{"compound": "monoclinic W2N3", "space_group": "#8", "system": "Li interstitial (Li_{i})", "method": "DFT-r2SCAN", "binding energy of one added Li atom [eV]": 1.79, "voltage for one added Li atom [V]": 1.79, "volume that one added Li atom takes up [Å³]": 2.5, "change of the cell's net moment with one Li atom added [μB]": 0.00}